DFT results

| compound | space group | case | theory | remark | surface energy per unit area [J/m²] |
|---|---|---|---|---|---|
| Sc4BBi2 | I4/mmm | (001) surface, 7.5 Å thick | PBEsol | - | 0.6 |
| Zn2CuAg | I-4m2 | (100) surface, 7.4 Å thick | PET-MAD-S 1.6 (machine-learned potential) | - | 1.2 |
| WC-type RuB | - | (11-20) surface, 5.7 Å thick | HSE06 | doubtful: it includes the strain energy of another functional's geometry | 3.2 |
| InRh2Zr2 | P4/mbm | (100) surface, 11.2 Å thick | PBEsol | - | 1.9 |
| InZnSc | P6_3mc | (11-20) surface, 4.5 Å thick | HISS | doubtful: it includes the strain energy of another functional's geometry | 1.2 |
| In4AsSb3 | C2/m | (010) surface, 6.2 Å film | PBEsol | - | 0.6 |
| Ta3Ga2N | P4132 | (001) surface, 3.5 Å film | HSE06 | doubtful: it includes the strain energy of another functional's geometry | 2.5 |
| IrSc2O6 | P4_2/mnm | (001) surface, 4.7 Å thick | HSEsol+SOC | doubtful: it includes the strain energy of another functional's geometry | 1.7 |
| GaIn4As4Sb | Cm | (010) surface, 4.3 Å thick | LDA | doubtful: it includes the strain energy of another functional's geometry | 0.5 |
| MgSc6Ir5 | Immm | (001) surface, 20.6 Å film | SevenNet-0 (machine-learned potential) | - | 1.3 |
| Ti3N | R-3c | (10-10) surface, 4.4 Å thick | PBEsol | - | 2.5 |
| Ga2InAsSb2 | Cm | (010) surface, 8.6 Å thick | r2SCAN | - | 0.5 |
| NiBaSi | P4/nmm | (100) surface, 12.0 Å thick | rMS-RPBEl | doubtful: it includes the strain energy of another functional's geometry | 0.7 |
| CuNiTa | P-6m2 | (11-20) surface, 6.2 Å thick | PBEsol | - | 2.7 |
| Ta8Au | I4/mmm | (110) surface, 13.6 Å film | r2SCAN | - | 3.0 |
| KSrRhH6 | F-43m | (110) surface, 5.4 Å film | HSE06 | - | 0.3 |